Computed values

Calculations on ScAl3AsS3 in Immm with optB86b-vdW (remark: doubtful: it includes the strain energy of another functional's geometry) yield an excess enthalpy over a mechanical mixture of I4/mmm Sc4AsS3 and I4/mmm Al4AsS3 of 88.70 meV/atom.